First-principles data

Crystal  Symmetry  System  Functional  Remark  Result
GeSe in the amorphous state  -  reaction Ge-Ge + NH3 → Ge-NH2 + H-Ge of one molecule with one Ge-Ge bond, at one 2.5 Å bond picked for a low transition state and for a low product, with the attacked Ge bonded to 3 Se and 1 Ge, and the leaving Ge to 4 Ge at angles of 82°, 107° and 112° to the bond  r2SCAN on r2SCAN+rVV10 geometries  the same calculation in r2SCAN+rVV10 missed its lab check on reaction energies; a learned potential made the glass  reaction energy relative to the gas-phase molecule and the pristine glass (negative = exothermic) 0.61 eV
4H-SiC (P63mc) with Zn on 2.78% of the C sites (1.3×10²¹ cm⁻³)  -  periodic array of neutral dopants, site beside 4 Si (hexagonal), at the undoped r2SCAN lattice, site symmetry 3m, no spin-orbit coupling  HSE06 on r2SCAN geometries  not checked against measurements; another form is close in energy, and other methods may prefer it  calculated mean energy of the third-lowest minority-spin impurity band in the gap (above the valence band edge) 3.06 eV; calculated bottom of the third-lowest minority-spin impurity band in the gap (above the valence band edge) 2.97 eV; calculated top of the third-lowest minority-spin impurity band in the gap (above the valence band edge) 3.29 eV; filling of the third-lowest minority-spin impurity band in the gap 0.0 %; share on Zn of the third-lowest minority-spin impurity band in the gap 26 %; share on Zn's neighbors of the third-lowest minority-spin impurity band in the gap 31 %
freestanding (001)-oriented antipolar Pbca HfO2 thin film with a thickness of 6 cation layers  -  indexed on a 10.0 × 5.2 × 5.0 Å cell, bare, doped with 2 Y for Hf and 1 O vacancy per 52 Å² cell, dopants in the outermost cation layer  one-shot HSE06 on r2SCAN+rVV10 orbitals and geometries  not checked against measurements  energy of solution of cubic bixbyite Y2O3 with formation of monoclinic HfO2 -0.238 eV per Y
a-GaZnO (Ga:Zn = 5:1)  -  Ga atom (neighbours O at 1.92, 1.95, 2.06 and 2.09 Å; H at 1.54 Å; nearest metal Ga at 3.02 Å; 1.54 Å from the defect) at an O vacancy holding one H (charge -1; as H on metal; the missing O was bonded to 3 Ga; nearest metals Ga at 1.6 Å, Ga at 1.7 Å, Ga at 2.1 Å, Ga at 3.2 Å and Ga at 3.6 Å)  HSE06 ΔSCF on r2SCAN geometries  not checked against measurements; a learned potential made the glass; metals trap two of the electrons; without the cell's charged background, about 0.2 eV higher per unit of positive charge  Ga 2p core-level shift (CLS) from the mean Ga binding energy in the pristine film -0.43 eV
rutile GeO2 (P42/mnm) doped with H on 2.08% of the O sites (1.5×10²¹ cm⁻³)  -  periodic array of neutral dopants, at the undoped r2SCAN lattice, no spin-orbit coupling  HSE06 on r2SCAN geometries  this method missed its lab check  electron optical mass parallel to c for the rigid-band host at equal carrier concentration 0.408 m₀; in-plane (⊥ c) electron optical mass for the rigid-band host at equal carrier concentration 0.510 m₀
TiSi2 (titanium disilicide)  Cmcm, No. 63  freestanding [001]-oriented nanowire, 0.95 nm in diameter,, 18 atoms per repeat, as Ti6Si12, 300 K, current along the wire, by projection on atomic spheres  r2SCAN  magnetic here, unlike the bulk, perhaps spuriously; its moments gain little, and may vanish with more k-points  proportion of the total ballistic conductance G_bal on atoms with reduced coordination 70.0 %
monoclinic zirconium(IV) oxide  -  H_i–Sr_Zr center, in its lowest form at each charge  r2SCAN  not checked against measurements  Ω_rel for q = -1 with EF at the valence-band maximum 17.9 Å³; relaxation volume in charge state -1 with the Fermi level at the conduction band minimum 17.8 Å³; slope of defect formation energy vs. (001) biaxial tensile strain, charge state -1, Fermi level at VBM -296 meV/%; formation energy strain slope, uniaxial tension ∥ [100], q = -1, EF − E_VBM = 0 -153 meV/%
the aqueous equilibrium [Ru(C2H7NO)(H2O)4]²⁺ + H2O ⇌ [Ru(C2H7NO)(OH)(H2O)4]⁺ + H⁺  -  ligand, in any protonation state: ethanolamine  r2SCAN-D4/SMD//B3LYP-D4 with 12 explicit outer waters  the same calculation in ωB97M-V/SMD missed its lab check; the method's mean absolute error on like measurements is 2.6 log units  pKa (25 °C) 7.7
Σ11 (113)[1-10] symmetric tilt grain boundary in fcc Cu  -  pulled along its normal at 0 K with the lateral lattice held, 22-site bicrystal 2.5 Å across at its narrowest with boundaries 12 Å apart, 450 eV cutoff, strain counted from the clean bicrystal's length, tension positive  RPBE  not fully relaxed  tensile stress at 24% strain 11.7 GPa; tensile stress at 27% strain 11.0 GPa
zinc-blende ZnS  -  V_Zn–Cl_S center, charge -1, atom: Zn with 3 S at 2.30 to 2.32 Å and 1 Cl at 2.44 Å, 2.4 Å from the defect  HSE06 ΔSCF on r2SCAN geometries  such values missed their lab check, which had only other elements  Zn 2p XPS chemical shift relative to the defect-free host 0.04 eV
InAlP2 (P-4m2) containing 1.4×10²¹ Cd atoms/cm³ in place of 12.5% of the Al atoms  -  ordered alloy, periodic array of neutral dopants, at the undoped r2SCAN lattice, no spin-orbit coupling  LAK on r2SCAN geometries  not checked against measurements  energy of the conduction valley at 0.21 of the way from Γ to Z relative to the band edge in the undoped host 0.137 eV; Δ energy of the conduction valley 0.21 of the way from Γ to Z above the CBM, doped vs. undoped -0.019 eV; ER − Ec in the undoped host 0.324 eV; doping-induced change in the R conduction-valley energy relative to the CBM -0.055 eV
MoSi2 (moly disilicide)  I4/mmm, No. 139  brittle cleavage along a (001) sheet of Cu solutes occupying Mo lattice sites, C11b structure, 2.44 Cu per nm² or 1 per 4 primitive cells of the plane, neutral cell, cut between atomic planes 1.33 Å apart, with Si outermost on both sides, with Cu in the crystal before cleaving  r2SCAN  -  Bader charge on Cu 0.00 e; closest Cu-Si contact 2.608 Å; dilation normal to the plane of the sheet 0.00 Å